{"compound": "rhombohedral Zr₃Co₈Cu", "space_group": "R3m", "method": "r2SCAN", "magnetic moment [μB per atom]": 0.80}
{"compound": "Li2SrP2", "space_group": "I4/mmm", "method": "LAK", "magnetic moment [μB per atom]": 0.00}
{"compound": "monoclinic Ni₂Ta₈O₁₅", "space_group": "C2/c", "method": "r2SCAN", "magnetic moment [μB per atom]": 0.00}
{"compound": "orthorhombic Sr₂SnS₄", "space_group": "Ama2", "method": "r2SCAN", "magnetic moment [μB per atom]": 0.00}
{"compound": "rhombohedral RbInBr₂", "space_group": "R3̄m", "method": "r2SCAN+rVV10", "magnetic moment [μB per atom]": 0.00}
{"compound": "Ba4BiSbO", "space_group": "I4mm", "method": "r2SCAN+rVV10", "magnetic moment [μB per atom]": 0.00}
{"compound": "bridgmanite (magnesium metasilicate)", "space_group": "Pnma", "method": "r2SCAN+U", "magnetic moment [μB per atom]": 0.00}
{"compound": "PdIrO4", "space_group": "P2/m", "method": "r2SCAN", "magnetic moment [μB per atom]": 0.00}